Computed values

## 2H-AlN, Y incorporated on the Al sublattice neighboring C incorporated on the N sublattice
r2SCAN results
relative energy of the most stable configuration found at 3.08 Å separation (q = -1, closest pair set to zero): -0.79 eV
relative energy of the most stable configuration found at 3.64 Å separation (q = -1, closest pair set to zero): -0.37 eV
relative energy of the most stable configuration found at 4.37 Å separation (q = -1, closest pair set to zero): -0.12 eV

## monoclinic HfO2, O-site vacancy neighboring Nb incorporated on the Hf sublattice
r2SCAN results
relative energy of the most stable configuration found at 4.87 Å separation (q = +3, closest pair set to zero): -0.09 eV
relative energy of the most stable configuration found at 4.98 Å separation (q = +3, closest pair set to zero): -0.08 eV

## ZB GaAs, Te incorporated on the As sublattice neighboring Cu incorporated on the Ga sublattice
r2SCAN results
relative energy of the most stable configuration found at 4.7 Å separation (q = -1, closest pair set to zero): 0.35 eV

## monoclinic ZrO2 (P2_1/c), Zr-site vacancy neighboring Ta incorporated on the Zr sublattice
r2SCAN results
relative energy of the most stable configuration found at 4.56 Å separation (q = -3, closest pair set to zero): 0.53 eV

## wurtzite ZnO (P63mc), Ag on Zn's site next to In on Zn's site
r2SCAN results
relative energy of the most stable configuration found at 4.56 Å separation (q = 0, closest pair set to zero): 0.15 eV

## wurtzite GaN, F incorporated on the N sublattice neighboring As incorporated on the N sublattice
r2SCAN results
relative energy of the most stable configuration found at 4.5 Å separation (q = +2, closest pair set to zero): 0.17 eV

## rutile GeO2 (P4_2/mnm), Si incorporated on the Ge sublattice neighboring Si incorporated on the Ge sublattice
r2SCAN results
relative energy of the most stable configuration found at 4.41 Å separation (q = 0, closest pair set to zero): -0.04 eV

## α-Al2O3, Zn incorporated on the Al sublattice neighboring Hf incorporated on the Al sublattice
r2SCAN results
relative energy of the most stable configuration found at 3.85 Å separation (q = 0, closest pair set to zero): 0.39 eV

## diamond-cubic Ge, substitutional Si dopant neighboring a substitutional C dopant
r2SCAN results
relative energy of the most stable configuration found at 4.01 Å separation (q = 0, closest pair set to zero): 0.15 eV
relative energy of the most stable configuration found at 4.71 Å separation (q = 0, closest pair set to zero): 0.11 eV
relative energy of the most stable configuration found at 5.68 Å separation (q = 0, closest pair set to zero): 0.12 eV

## zinc-blende Si0.5Ge0.5 (F-43m), B incorporated on the Si sublattice neighboring B incorporated on the Si sublattice, an ordered alloy
r2SCAN results
remark: B_Si–B_Si(-2) can rearrange into a lower defect
relative energy of the most stable configuration found at 5.55 Å separation (q = -2, closest pair set to zero): -0.16 eV

## 3C-SiC, C antisite on the Si site neighboring a C antisite on the Si site
r2SCAN results
relative energy of the most stable configuration found at 4.36 Å separation (q = 0, closest pair set to zero): -0.04 eV

## zinc-blende GaP (F-43m), Cd on Ga's site next to a vacancy of Ga
r2SCAN results
remark: Cd_Ga–v_Ga can rearrange into a lower defect
relative energy of the most stable configuration found at 5.45 Å separation (q = -4, closest pair set to zero): -0.25 eV

## cubic Y2O3 (Ia-3), N incorporated on the O sublattice neighboring Al incorporated on the Y sublattice
r2SCAN results
relative energy of the most stable configuration found at 4.97 Å separation (q = -1, closest pair set to zero): 0.19 eV
relative energy of the most stable configuration found at 5.23 Å separation (q = -1, closest pair set to zero): 0.30 eV

## 2H-MoS2 (P63/mmc), Se on S's site next to Ti on Mo's site
r2SCAN results
relative energy of the most stable configuration found at 3.98 Å separation (q = -2, closest pair set to zero): -0.05 eV
relative energy of the most stable configuration found at 4.61 Å separation (q = -2, closest pair set to zero): -0.06 eV
relative energy of the most stable configuration found at 5.08 Å separation (q = -2, closest pair set to zero): -0.02 eV

## diamond cubic Si (Fd-3m), substitutional Sb dopant neighboring a substitutional As dopant
r2SCAN results
relative energy of the most stable configuration found at 3.85 Å separation (q = +2, closest pair set to zero): -0.22 eV
relative energy of the most stable configuration found at 4.52 Å separation (q = +2, closest pair set to zero): -0.27 eV
relative energy of the most stable configuration found at 5.45 Å separation (q = +2, closest pair set to zero): -0.31 eV